Compound, Space group, System, Theory, Remark, Result, experimental value
Ag₃As₁₁, "Cm, No. 8", -1% isotropic strain within the (001) plane, DFT (PBEsol), -, average volume per atom 23.8 A^3/atom, -
AlAsSiS, "P3m1, No. 156", -, HSE06+D3, -, computed bandgap 1.93 eV, -
SrPb₂O₂I₂, "C2/m, No. 12", -, rVV10, -, Debye temperature Θ_D from the average sound velocity 152.9 K, -
CdHg₃ZnS₅, "R3m, No. 160", -, hybrid DFT (HSE06), -, average volume per atom 24.6 A^3/atom, -
CaTiPt2Ga, I-4m2, -, PET-MAD-S 1.6 (machine-learned potential), -, ΔH_f -0.98 eV/atom, -
half-Heusler MgCuSn, -, -, vdW-DF, doubtful: it includes the strain energy of another functional's geometry, ΔH_f -0.07 eV/atom, -
Rb₂K₃AgO₂Te, "Pmm2, No. 25", -, DFT (r2SCAN), -, cell length a 5.374 Å; lattice parameter b 5.523 Å; unit-cell parameter c 9.588 Å; crystal density 3.243 g cm⁻³; average nearest-neighbor distance ⟨d_NN⟩ 2.596 Å; shortest K–neighbor distance in the first coordination shell 2.703 Å, -
barium metasilicate, "R-3m, No. 166", -3% axial strain in the [1-100] direction, hybrid DFT (HSE06), -, computed bandgap 5.54 eV, -
Sn₂Si₃C₄Ge, "R3m, No. 160", at 6 GPa, DFT (PBEsol), without LO-TO splitting, highest optical phonon frequency at Γ 854 cm⁻¹, -
Hg₂SnGeAs₄, "I-4, No. 82", -, SevenNet-0 (machine-learned potential), -, ΔH_f 0.00 eV/atom, -
LiSr₂NTe, "P4/mmm, No. 123", -, hybrid DFT (HSE06), -, average electron effective mass 0.27 m0, -
CaAl2Se4, I422, -, PET-OMat-S+D3(BJ) (machine-learned potential), -, polycrystalline shear modulus in the Voigt-Reuss-Hill approximation 22.71 GPa; aggregate Young's modulus Y (VRH) 56.73 GPa; C11 50.54 GPa; C12 30.16 GPa; C13 18.69 GPa; C33 115.0 GPa, -
TiAuGa, "F-43m, No. 216", -2.4% isotropic strain within the (001) plane, MS2, -, computed direct band gap 0.819 eV, -
In₄GaPAs₄, "Imm2, No. 44", -2.4% axial strain in the [010] direction, PET-OMat-S (machine-learned potential), without LO-TO splitting, highest optical phonon frequency at Γ 304 cm⁻¹, -
LaScGa₂, "P4/mmm, No. 123", -1% axial strain in the [001] direction, DFT (PBEsol), -, average volume per atom 21.6 A^3/atom, -
Pd₃Al, "R-3m, No. 166", -, PBEsol+DMFT, -, largest screened d-shell local moment in the paramagnetic phase 0.039 μB; maximum instantaneous local moment of a d shell 0.698 μB; ratio of the quasiparticle effective mass to the band mass 1.067, -
Zn₃PtSn₈, "Pm-3m, No. 221", -, DFT (PBEsol), -, average volume per atom 23.8 A^3/atom, -
GaBiSSe₃, "P1, No. 1", -, DFT (r2SCAN), -, ΔH_f -0.41 eV/atom, -
Sc₂In₂O, "R-3m, No. 166", -, DFT (r2SCAN), -, mean density of states in a window of roughly ±0.2 eV centred on E_F 0.413 states/eV per atom; orientationally averaged unscreened plasma frequency 5.010 eV; ab-plane unscreened plasma frequency 5.768 eV; c-axis Drude plasma frequency 2.961 eV; direction-averaged ρλ 14.34 10⁻¹⁶ Ω m²; basal-plane resistivity scaling figure of merit (ρ_0λ) 11.20 10⁻¹⁶ Ω m², -
Sc₂In₃AlN₆, "Cmmm, No. 65", -, hybrid DFT (HSE06), -, ΔH_f -0.67 eV/atom, -
wurtzite cadmium(II) sulfide, "P6₃mc, No. 186", +1.5% axial strain in the [1-100] direction, hybrid DFT (HSE06), -, computed bandgap 1.95 eV, "unstrained CdS (greenockite, P63mc): band gap = 2.4 eV"
CaPdSb₂O₆, "R3, No. 146", -, DFT-LDA, -, computed direct band gap 0.912 eV, -
Ag₃HfF₇, "Cm, No. 8", -, hybrid DFT (HSE06), -, computed direct band gap 3.967 eV, -
Al₂Te₅, "Cmc2₁, No. 36", +2% isotropic strain within the (001) plane, HSE06+D3, -, computed bandgap 1.57 eV, -